Calculated properties

fluorinated bixbyite In2O3(111), with 3.4 F per nm², ligand transfer F* + Ga(NMe2)3 → NMe2* + GaF(NMe2)2, which hands NMe2 to a top In atom (originally bonded to 3 O and 3 F), 1.78 nm² cell | HSE06-D3(BJ)//r2SCAN+rVV10 (remark: not checked against measurements; its electronic state is in doubt; the product has a lower form) | net reaction energy including product desorption, relative to the separated reactants 1.41 eV | product desorption energy 2.74 eV
ZnTe (F-43m) with Br on 3.12% of the Te sites (5.6×10²⁰ cm⁻³), periodic array of neutral dopants, at the undoped r2SCAN+rVV10 lattice, no spin-orbit coupling | DFT (r2SCAN) (remark: the same calculation in HSE06 missed its lab check) | calculated band gap change of the undoped host at the same electron concentration in a jellium background -0.008 eV
indium zinc oxide (amorphous, 1 In per 5 Zn), O atom (bonded to 4 Zn; 3.26 Å from the defect) at an O vacancy holding one H (charge +1; as H on metal; the missing O was bonded to 4 Zn; nearest metals Zn at 1.9 Å, Zn at 2.0 Å, Zn at 2.1 Å, Zn at 3.1 Å and Zn at 3.1 Å) | DFT (r2SCAN) (remark: not checked against measurements; a learned potential made the glass; without the cell's charged background, about 0.2 eV higher per unit of positive charge; with the core hole its sign may differ) | initial-state oxygen 1s core-electron binding energy minus its mean value in the film without defects 0.07 eV | defect-induced initial-state shift in the O 1s binding energy of the same atom -0.27 eV
wurtzite aluminium nitride, (V_{N}–Zn_{Al}) defect complex, charge -1, spin 1/2, about Cs symmetry, nucleus: Al with 4 N at 1.87 to 1.90 Å, 5.9 Å from the atom with the most spin, mean of 2 alike | PBEsol on HSE06 geometries (remark: the isotropic part lacks core polarization) | isotropic hyperfine parameter a for ²⁷Al 13.6 MHz | ²⁷Al anisotropic hyperfine constant b (A∥ = a + 2b) 1.22 MHz